trigonal Ga8Se5S3 (No. 156), at 1 GPa by rVV10 => volume per atom 24 Å^3/atom
monoclinic Zn3SbI3 (No. 6) by DFT-r2SCAN => reciprocal of the direction-averaged inverse hole effective mass 0.271 m_e
Ag5Se2Cl (C2/m) by DFT-HSE06 => theoretical band gap 1.8 eV
NaLi3Nb4O12 (Im-3m) by AM05 => theoretical band gap 1.7 eV
monoclinic Sn3Bi6Te11Se (No. 8) by DFT (LDA) (remark: doubtful: it includes the strain energy of another functional's geometry) => formation energy from the elements -0.2 eV per atom
tetragonal CsRbH2Cl4 (No. 97), at 0.5 GPa by BEEF-vdW => effective mass of electrons 0.46 m_e
tetragonal Ti5CoZn4 (No. 123) by DFT-PBEsol => formation energy from the elements -0.2 eV per atom
rhombohedral Pb4SrTe5 (No. 166), -0.8% biaxial strain in the (0001) plane by DFT-r2SCAN => volume per atom 35 Å^3/atom
Li9BiSb2 (Immm), +1.5% biaxial strain in the (001) plane, other dimensions held by DFT (LDA) => reciprocal of the direction-averaged inverse hole effective mass 0.265 m_e
rhombohedral Sr3Nb2O8 (No. 166) by DFT-r2SCAN => formation energy from the elements -3.2 eV per atom
monoclinic Sc4SnGeSe2 (No. 10) by WC => average DOS within approximately ±0.2 eV of the Fermi level 0.284 states/eV per atom
monoclinic Ni2BC (No. 11) by PET-OMat-S (machine-learned potential) => ΔE vs. Amm2 order -7.578 meV/atom